{"formula": "monoclinic ZrVSnSe6", "sg": "No. 8", "case": "ultrathin sheet, 1L nanosheet", "xc": "r²SCAN+D3(BJ)", "cleavage energy [J/m²]": 0.4}
{"formula": "monoclinic TaSn3S4Se4", "sg": "No. 6", "case": "ultrathin sheet, 2-layer-thick film", "xc": "rVV10", "cleavage energy [J/m²]": 0.4}
{"formula": "delta-GaSe", "case": "ultrathin sheet, 3-layer-thick film", "xc": "PBEsol+D3(BJ)", "cleavage energy [J/m²]": 0.5}
{"formula": "monoclinic TiSTe", "sg": "No. 10", "case": "ultrathin sheet, 4-layer-thick film", "xc": "r²SCAN+D3(BJ)", "cleavage energy [J/m²]": 0.4}
{"formula": "orthorhombic As5P", "sg": "No. 39", "case": "ultrathin sheet, 1L nanosheet", "xc": "rev-vdW-DF2", "cleavage energy [J/m²]": 0.5}
{"formula": "trigonal Sb2Te3", "sg": "No. 164", "case": "ultrathin sheet, 1L nanosheet", "xc": "optB88-vdW", "cleavage energy [J/m²]": 0.3}
{"formula": "NbPo2H", "sg": "R3m", "case": "sheet, 2 layers", "xc": "rev-vdW-DF2", "cleavage energy [J/m²]": 0.4}
{"formula": "monoclinic TiMn2S6", "sg": "No. 12", "case": "ultrathin sheet, 1L nanosheet", "xc": "rVV10", "cleavage energy [J/m²]": 0.4}